{"compound": "a-InGaZnO4 at a low density of 4.75 g/cm³", "system": "In atom (bonded to 5 O; 3.79 Å from the defect) at interstitial H (charge -1; as H on metal; nearest metals Ga at 1.6 Å, In at 2.6 Å, Zn at 2.7 Å, In at 3.4 Å and Ga at 3.6 Å)", "method": "DFT (r2SCAN)", "remark": "not checked against measurements; a learned potential made the glass; usually not the lowest form at this charge; without the cell's charged background, about 0.2 eV higher per unit of positive charge; with the core hole its sign may differ", "initial-state In 1s binding-energy shift (relative to its element's mean in the defect-free film) [eV]": 0.07, "initial-state In 1s binding-energy shift (relative to the same atom without the defect) [eV]": -0.18}
{"compound": "amorphous InGaZnO_x (In/Ga/Zn molar ratio 2/1/1)", "system": "In atom (bonded to 5 O; 2.90 Å from the defect) at interstitial H (charge +1; as a hydroxyl; nearest metals Ga at 2.5 Å, In at 2.6 Å, In at 2.6 Å, Zn at 2.8 Å and In at 2.9 Å)", "method": "DFT (r2SCAN)", "remark": "not checked against measurements; a learned potential made the glass; without the cell's charged background, about 0.2 eV higher per unit of positive charge; with the core hole its sign may differ", "initial-state In 1s binding-energy shift (relative to its element's mean in the defect-free film) [eV]": 0.09, "initial-state In 1s binding-energy shift (relative to the same atom without the defect) [eV]": 0.21}
{"compound": "amorphous In-Ga-Zn oxide (In:Ga:Zn = 1:1:2)", "system": "In atom (bonded to 5 O; 3.16 Å from the defect) at interstitial H (charge -1; as H on metal; nearest metals Zn at 1.7 Å, In at 2.1 Å, Zn at 2.3 Å, Ga at 2.6 Å and In at 3.2 Å)", "method": "DFT (r2SCAN)", "remark": "not checked against measurements; a learned potential made the glass; usually not the lowest form at this charge; without the cell's charged background, about 0.2 eV higher per unit of positive charge; with the core hole its sign may differ", "initial-state In 1s binding-energy shift (relative to its element's mean in the defect-free film) [eV]": -0.28, "initial-state In 1s binding-energy shift (relative to the same atom without the defect) [eV]": -0.04}